AgP6Pd2Sb2Si3 (I-42m, no. 121) by GGA-PBEsol → total magnetic moment per atom 0.00 Bohr magnetons per atom
C6NbTi5 (C2/m, no. 12) by r²SCAN → total magnetic moment per atom 0.00 Bohr magnetons per atom
magnesium selenate (MgSeO4) (Imma, no. 74) by HSEsol → total magnetic moment per atom 0.00 Bohr magnetons per atom
Ga12La12O48SbSc7 (R-3, no. 148) by r²SCAN → total magnetic moment per atom 0.00 Bohr magnetons per atom
strontium carbodiimide (SrCN2) (Pnnm, no. 58) by r2SCANh → total magnetic moment per atom 0.00 Bohr magnetons per atom
zinc-blende CdTe (F-43m) by r2SCAN+rVV10 → total magnetic moment per atom 0.00 Bohr magnetons per atom
Cu2BeSiSe4 (I-4) by GGA-PBEsol → total magnetic moment per atom 0.00 Bohr magnetons per atom
2H-vanadium(IV) telluride (P6_3/mmc, no. 194) by r2SCAN+rVV10 → total magnetic moment per atom 0.00 Bohr magnetons per atom
Mg2O3Sc (P-3m1, no. 164) by r²SCAN (remark: the magnetic order is undecided) → total magnetic moment per atom 0.02 Bohr magnetons per atom
HfLi2N4W (Pmn2_1, no. 31) by r²SCAN → total magnetic moment per atom 0.00 Bohr magnetons per atom
Er2Mo2O7 (P2_1, no. 4) by r2SCAN+U (remark: 4f moments left out; the magnetic order is undecided) → total magnetic moment per atom 0.36 Bohr magnetons per atom
silicon ditelluride (SiTe2) (P-3m1, no. 164) by vdW-DF-cx → total magnetic moment per atom 0.00 Bohr magnetons per atom
Ca3KN12 (P6/mmm, no. 191) by r²SCAN → total magnetic moment per atom 0.00 Bohr magnetons per atom
B4Be2GeO28Si5Sr8 (P1, no. 1) by r²SCAN → total magnetic moment per atom 0.00 Bohr magnetons per atom
CuHoO3 (Pbcm, no. 57) by r2SCAN+U (remark: 4f moments left out) → total magnetic moment per atom 0.00 Bohr magnetons per atom
Mo11N22Na6Zn5 (P3m1, no. 156) by r2SCAN+rVV10 (remark: the magnetic order is undecided) → total magnetic moment per atom 0.00 Bohr magnetons per atom
orthorhombic CsH3Mg by r²SCAN → total magnetic moment per atom 0.00 Bohr magnetons per atom
CsHgScSe3 (Cmcm, no. 63) by HSEsol → total magnetic moment per atom 0.00 Bohr magnetons per atom
BaO6RbWY (F-43m, no. 216) by r²SCAN → total magnetic moment per atom 0.00 Bohr magnetons per atom
CrNiO2 (P2_1/m, no. 11) by r²SCAN (remark: the magnetic order is undecided) → total magnetic moment per atom 0.50 Bohr magnetons per atom
TlInF6 (R-3) by r²SCAN → total magnetic moment per atom 0.00 Bohr magnetons per atom
CsCuO (Pnma, no. 62) by r2SCAN+U → total magnetic moment per atom 0.00 Bohr magnetons per atom
Fe2HNi (I4/mmm, no. 139) by r²SCAN → total magnetic moment per atom 1.51 Bohr magnetons per atom
BaHo2O5Pt (Pnma, no. 62) by r²SCAN (remark: 4f moments left out) → total magnetic moment per atom 0.00 Bohr magnetons per atom